orthorhombic ordered Si₀.₅Ge₀.₅ [#51], (001) facet, H-capped slab of thickness 5.6 Å by vdW-DF2 (remark: doubtful: it includes the strain energy of another functional's geometry) → γ (relative to bulk and molecular H₂) 0.575 J m-2
zinc-blende silicon carbide, (110) facet, H-capped slab of thickness 6.2 Å by SevenNet-l3i5 (machine-learned potential) → γ (relative to bulk and molecular H₂) -0.152 J m-2
R8 germanium, (112̄0) facet, H-capped slab of thickness 11.1 Å by PET-OMAD-S (machine-learned potential) → γ (relative to bulk and molecular H₂) 0.453 J m-2